DFT results

Task: estimate the r²SCAN+D3(BJ) result for CuZrF6 [R-3, #148].
Answer: electronic DOS in a window of about ±0.2 eV centered on the Fermi energy 0.588 states/eV per atom, spin polarisation near the Fermi level -100 %, largest single-site spin moment (m_max) 0.807 μ_B and ΔE relative to P-3 -93.54 meV atom⁻¹

Task: estimate the MACE-MPA-0 (machine-learned potential) result for FePt3Ni12 [P4/mmm].
Answer: bulk elastic modulus 213 GPa

Task: estimate the PET-OMat-S (machine-learned potential) result for Al4Ru5 [I4/mmm, #139].
Answer: E_form 0.0 eV per atom

Task: estimate the PBEsol result for GaTaO4 [Pnc2, #30].
Answer: V/N 11 Å³ per atom